When BaAuSbSe₃ in No. 11 is calculated with PET-MAD-S 1.6 (machine-learned potential), the Hill-averaged shear modulus G_H is 17.77 GPa, the modulus of elasticity (Hill average) is 45.87 GPa, the Poisson's ratio (Voigt–Reuss–Hill average) is 0.290, the longitudinal wave speed c_L in a polycrystal is 2.970 km/s, the transverse acoustic velocity v_T in polycrystalline form is 1.614 km/s and the Θ_D (elastic) is 176.3 K.
When Hf₄Zr₂VSb₂ in No. 38 is calculated with MACE-MPA-0 (machine-learned potential), the Hill-averaged shear modulus G_H is 47.27 GPa, the modulus of elasticity (Hill average) is 123.3 GPa, the highest Γ-point phonon frequency of the simulation cell is 194.5 cm^-1, the mixing enthalpy with respect to P6̄2m Zr₆VSb₂ and P6̄2m Hf₆VSb₂ is 13.86 meV per atom, the Poisson's ratio (Voigt–Reuss–Hill average) is 0.304 and the longitudinal wave speed c_L in a polycrystal is 4.035 km/s.
When Nb₂Ir₂GaSb in No. 122 is calculated with MACE-MPA-0+D3(BJ) (machine-learned potential), the Hill-averaged shear modulus G_H is 65.64 GPa, the modulus of elasticity (Hill average) is 176.0 GPa, the C11 is 264.2 GPa, the C12 is 142.6 GPa, the C13 is 141.9 GPa and the C33 is 274.2 GPa.
We ran MACE-MPA-0+D3(BJ) (machine-learned potential) on Zr₂MoO₆ in No. 12 and found that its Hill-averaged shear modulus G_H is 82.10 GPa, its modulus of elasticity (Hill average) is 216.6 GPa, its Poisson's ratio (Voigt–Reuss–Hill average) is 0.319, its longitudinal wave speed c_L in a polycrystal is 7.242 km/s, its transverse acoustic velocity v_T in polycrystalline form is 3.732 km/s and its Θ_D (elastic) is 547.7 K.
We ran DFT (PBEsol) on InGaAl2P2SbAs in Cm and found that its Hill-averaged shear modulus G_H is 32.58 GPa, its modulus of elasticity (Hill average) is 83.85 GPa, its highest Γ-point phonon frequency of the simulation cell is 391.2 cm^-1, its mixing enthalpy with respect to Cm InGaAl₂P₂Sb₂ and Cm InGaAl₂P₂As₂ is 17.23 meV per atom, its Poisson's ratio (Voigt–Reuss–Hill average) is 0.287 and its empirical Vickers hardness estimate is 4.919 GPa.
We ran MACE-MPA-0 (machine-learned potential) on LiH3Si2O6 in Fdd2 and found that its Hill-averaged shear modulus G_H is 26.21 GPa, its modulus of elasticity (Hill average) is 61.31 GPa, its highest Γ-point phonon frequency of the simulation cell is 3532 cm^-1, its Poisson's ratio (Voigt–Reuss–Hill average) is 0.170, its longitudinal wave speed c_L in a polycrystal is 5.567 km/s and its transverse acoustic velocity v_T in polycrystalline form is 3.512 km/s.
We ran MACE-MPA-0 (machine-learned potential) on Ba₂Zn₂Se₃S in No. 6 and found that its Hill-averaged shear modulus G_H is 10.63 GPa, its modulus of elasticity (Hill average) is 27.26 GPa, its highest Γ-point phonon frequency of the simulation cell is 255.2 cm^-1, its mixing enthalpy with respect to P42/m BaZnSe₂ and P42/m BaZnS₂ is 0.525 meV per atom, its Poisson's ratio (Voigt–Reuss–Hill average) is 0.282 and its longitudinal wave speed c_L in a polycrystal is 2.997 km/s.
We ran r2SCAN meta-GGA on Hg₃TeSe₂ in No. 36 and found that its Hill-averaged shear modulus G_H is 13.17 GPa, its modulus of elasticity (Hill average) is 36.07 GPa, its Poisson's ratio (Voigt–Reuss–Hill average) is 0.369, its longitudinal wave speed c_L in a polycrystal is 2.855 km/s, its transverse acoustic velocity v_T in polycrystalline form is 1.302 km/s and its Θ_D (elastic) is 138.2 K.
When FePd₃Cu in No. 12 is calculated with EAM (force field), the Hill-averaged shear modulus G_H is 48.56 GPa, the modulus of elasticity (Hill average) is 133.0 GPa, the Poisson's ratio (Voigt–Reuss–Hill average) is 0.369, the longitudinal wave speed c_L in a polycrystal is 4.689 km/s, the transverse acoustic velocity v_T in polycrystalline form is 2.133 km/s and the Θ_D (elastic) is 299.6 K.
We ran DFT (PBEsol) on CuBS₂ in No. 4 and found that its Hill-averaged shear modulus G_H is 39.92 GPa, its modulus of elasticity (Hill average) is 101.1 GPa, its Poisson's ratio (Voigt–Reuss–Hill average) is 0.267, its longitudinal wave speed c_L in a polycrystal is 5.754 km/s, its transverse acoustic velocity v_T in polycrystalline form is 3.244 km/s and its Θ_D (elastic) is 434.2 K.
When LiNbO3-type ZnSnO3 in R3c is calculated with DFT (PBEsol), the Hill-averaged shear modulus G_H is 77.94 GPa, the modulus of elasticity (Hill average) is 205.1 GPa, the C11 is 317.0 GPa, the C12 is 151.8 GPa, the C13 is 124.3 GPa and the C33 is 252.7 GPa.
When HfZrMo₂O₁₀ in No. 2 is calculated with CHGNet 0.3.0+D3(BJ) (machine-learned potential), the Hill-averaged shear modulus G_H is 22.52 GPa, the modulus of elasticity (Hill average) is 56.91 GPa, the highest Γ-point phonon frequency of the simulation cell is 909.8 cm^-1, the Poisson's ratio (Voigt–Reuss–Hill average) is 0.264, the longitudinal wave speed c_L in a polycrystal is 3.918 km/s and the transverse acoustic velocity v_T in polycrystalline form is 2.219 km/s.
We ran PET-OMat-S (machine-learned potential) on TiNb₂Ge₆ in No. 21 and found that its Hill-averaged shear modulus G_H is 86.77 GPa, its modulus of elasticity (Hill average) is 213.4 GPa, its Poisson's ratio (Voigt–Reuss–Hill average) is 0.229, its longitudinal wave speed c_L in a polycrystal is 5.726 km/s, its transverse acoustic velocity v_T in polycrystalline form is 3.393 km/s and its Θ_D (elastic) is 440.5 K.
We ran PET-MAD-S 1.6 (machine-learned potential) on Pd₃AgZn in No. 12 and found that its Hill-averaged shear modulus G_H is 40.27 GPa, its modulus of elasticity (Hill average) is 109.9 GPa, its Poisson's ratio (Voigt–Reuss–Hill average) is 0.365, its longitudinal wave speed c_L in a polycrystal is 4.168 km/s, its transverse acoustic velocity v_T in polycrystalline form is 1.923 km/s and its Θ_D (elastic) is 261.4 K.
When Cr₂CoIrC in No. 12 is calculated with SevenNet-l3i5 (machine-learned potential), the Hill-averaged shear modulus G_H is 87.33 GPa, the modulus of elasticity (Hill average) is 233.6 GPa, the highest Γ-point phonon frequency of the simulation cell is 726.6 cm^-1, the mixing enthalpy with respect to R3̄m Cr₂Ir₂C and R3̄m Cr₂Co₂C is -0.862 meV per atom, the Poisson's ratio (Voigt–Reuss–Hill average) is 0.338 and the longitudinal wave speed c_L in a polycrystal is 5.675 km/s.
When CoAg3Al4 in C222 is calculated with MACE-MPA-0 (machine-learned potential), the Hill-averaged shear modulus G_H is 33.75 GPa, the modulus of elasticity (Hill average) is 91.34 GPa, the Poisson's ratio (Voigt–Reuss–Hill average) is 0.353, the longitudinal wave speed c_L in a polycrystal is 4.744 km/s, the transverse acoustic velocity v_T in polycrystalline form is 2.261 km/s and the Θ_D (elastic) is 304.2 K.
When In₃GaAl₂AsSb₅ in No. 1 is calculated with MACE-MPA-0 (machine-learned potential), the Hill-averaged shear modulus G_H is 21.31 GPa, the modulus of elasticity (Hill average) is 55.44 GPa, the highest Γ-point phonon frequency of the simulation cell is 305.9 cm^-1, the mixing enthalpy with respect to C2 Ga₄Al₂AsSb₅ and C2 In₄Al₂AsSb₅ is -0.006 meV per atom, the Poisson's ratio (Voigt–Reuss–Hill average) is 0.301 and the empirical Vickers hardness estimate is 3.218 GPa.
When Hf₁₁ZrFe₂Ni₂ in No. 38 is calculated with PET-OMat-S (machine-learned potential), the Hill-averaged shear modulus G_H is 48.29 GPa, the modulus of elasticity (Hill average) is 127.3 GPa, the highest Γ-point phonon frequency of the simulation cell is 160.2 cm^-1, the mixing enthalpy with respect to I4/mmm Hf₆FeNi and I4/mmm Zr₆FeNi is -2.438 meV per atom, the Poisson's ratio (Voigt–Reuss–Hill average) is 0.318 and the longitudinal wave speed c_L in a polycrystal is 3.803 km/s.
When PdAu₂Cu₂Zn₂ in No. 12 is calculated with PET-OMAD-S (machine-learned potential), the Hill-averaged shear modulus G_H is 32.72 GPa, the modulus of elasticity (Hill average) is 91.42 GPa, the Poisson's ratio (Voigt–Reuss–Hill average) is 0.397, the longitudinal wave speed c_L in a polycrystal is 3.869 km/s, the transverse acoustic velocity v_T in polycrystalline form is 1.600 km/s and the Θ_D (elastic) is 223.3 K.
We ran DFT (PBEsol) on Sr₄Ca₄SiGe₃ in No. 107 and found that its Hill-averaged shear modulus G_H is 19.90 GPa, its modulus of elasticity (Hill average) is 49.84 GPa, its highest Γ-point phonon frequency of the simulation cell is 248.2 cm^-1, its mixing enthalpy with respect to P4/nmm SrCaGe and P4/nmm SrCaSi is 0.116 meV per atom, its Poisson's ratio (Voigt–Reuss–Hill average) is 0.253 and its longitudinal wave speed c_L in a polycrystal is 4.185 km/s.
When Ag₂CuAl in No. 99 is calculated with PET-MAD-S 1.6 (machine-learned potential) (remark: doubtful: it relaxed to a cell whose proportions differ from the given one's by over 8%), the Hill-averaged shear modulus G_H is 32.70 GPa, the modulus of elasticity (Hill average) is 88.21 GPa, the C11 is 140.7 GPa, the C12 is 70.37 GPa, the C13 is 91.73 GPa and the C33 is 98.05 GPa.
We ran PET-MAD-S 1.6 (machine-learned potential) on BaAlGaSe₄ in No. 40 and found that its Hill-averaged shear modulus G_H is 17.74 GPa, its modulus of elasticity (Hill average) is 44.44 GPa, its highest Γ-point phonon frequency of the simulation cell is 398.8 cm^-1, its mixing enthalpy with respect to Cccm BaGa₂Se₄ and Cccm BaAl₂Se₄ is 1.211 meV per atom, its Poisson's ratio (Voigt–Reuss–Hill average) is 0.253 and its longitudinal wave speed c_L in a polycrystal is 3.469 km/s.
We ran SevenNet-l3i5 (machine-learned potential) on Mn₄GaGe in No. 63 and found that its Hill-averaged shear modulus G_H is 24.75 GPa, its modulus of elasticity (Hill average) is 66.53 GPa, its highest Γ-point phonon frequency of the simulation cell is 307.9 cm^-1, its Poisson's ratio (Voigt–Reuss–Hill average) is 0.344, its longitudinal wave speed c_L in a polycrystal is 3.744 km/s and its transverse acoustic velocity v_T in polycrystalline form is 1.826 km/s.
When CdZn3Se3Te in R3m is calculated with PET-OMAD-S (machine-learned potential), the Hill-averaged shear modulus G_H is 23.23 GPa, the modulus of elasticity (Hill average) is 61.17 GPa, the C11 is 93.61 GPa, the C12 is 40.96 GPa, the C13 is 33.42 GPa and the C33 is 98.04 GPa.